According to r²SCAN on HSE06 geometries, Ba_Hf–V_O in baddeleyite-type HfO2 (charge -3, spin 1/2, on the O site with 3 Hf at a mean 2.08 Å, about C1 symmetry, nucleus: Ba with 7 O at 2.39 to 3.08 Å, part of the defect, 3.39 Å from the atom with the most spin) (remark: the isotropic part lacks core polarization) has an isotropic ¹³⁷Ba hyperfine coupling a of 0.46 MHz and an anisotropic ¹³⁷Ba hyperfine parameter b (A∥ = a + 2b) of 9.02 MHz.